Calculated properties

bare tungsten (110) substrate, band of the C-C stretch of CH bonded to two C and Ru (mixed with the bend of CH bonded to two C and Ru; the higher in wavenumber of 2 such; 2 modes per cell) at the reacting site after the step RuCp2 → Ru(C5H5)* + C5H5*, 1.1 nm² per periodic cell by r2SCAN+rVV10 (remark: not checked against measurements; the product may have lower forms) -> surface-normal component of the infrared intensity per cell 0.3 km/mol
amorphous In-Ga-Zn oxide (In:Ga:Zn = 2:1:2), O atom (bonded to 3 In and 1 Zn; 3.47 Å from the defect) at an O vacancy with one H 3.2 Å away (charge -1; as H on metal; the missing O was bonded to 1 In, 1 Ga and 2 Zn; the metals nearest to the vacant site are Ga at 1.5 Å, In at 1.9 Å, Zn at 2.2 Å, In at 3.0 Å and In at 3.6 Å) by r2SCAN (remark: such values missed their lab check; a learned potential made the glass; metals trap two of the electrons, and in HSE06 such forms are almost never as stable as charge +1) -> C_Q (e²qQ/h) of ¹⁷O -2.06 MHz, ηQ 0.31